First-principles data

PET-OMAD-S (machine-learned potential) predicts that Zn₂InPN₄ (I4̄) (remark: without LO-TO splitting) has a highest optical phonon frequency at Γ of 836 cm^-1.

DFT (r2SCAN) gives Rh₄As₄Te₃S (Cm) (remark: without LO-TO splitting) a highest optical phonon frequency at Γ of 297 cm^-1.

DFT (r2SCAN) gives YScO₃ (P6₃/mmc) (remark: without LO-TO splitting) a highest optical phonon frequency at Γ of 694 cm^-1.

DFT-PBEsol predicts that MgCu2GeSe4 (I-42m) (+3% uniaxial strain along [001]) (remark: without LO-TO splitting) has a highest optical phonon frequency at Γ of 291 cm^-1.

hybrid DFT (HSE06) gives ZrNbAl₄ (F4̄3m) (biaxial ε∥ = +1%, (001) plane) (remark: without LO-TO splitting) a highest optical phonon frequency at Γ of 505 cm^-1.

N12 gives HfNbSn (I4/mmm) (remark: without LO-TO splitting) a highest optical phonon frequency at Γ of 251 cm^-1.

PET-OMAD-S (machine-learned potential) gives Ti₄AlGe (I422) (remark: without LO-TO splitting) a highest optical phonon frequency at Γ of 409 cm^-1.

hybrid DFT (HSE06) predicts that ZrC (P6/mmm) (on the lattice of ZrO) (remark: without LO-TO splitting) has a highest optical phonon frequency at Γ of 792 cm^-1.

DFT-PBEsol gives In₃N₂As (P6₃mc) (remark: without LO-TO splitting) a highest optical phonon frequency at Γ of 514 cm^-1.

DFT-PBEsol gives ScPt₂Ga (I4̄m2) (remark: without LO-TO splitting) a highest optical phonon frequency at Γ of 268 cm^-1.

DFT (r2SCAN) predicts that AlGaTe₃ (Cc) (biaxial ε∥ = +2%, (100) plane) (remark: without LO-TO splitting) has a highest optical phonon frequency at Γ of 333 cm^-1.

MACE-MPA-0 (machine-learned potential) gives MAX-phase Ti₂AlN (uniaxially strained by -1% along [11̄00]) (remark: without LO-TO splitting) a highest optical phonon frequency at Γ of 518 cm^-1.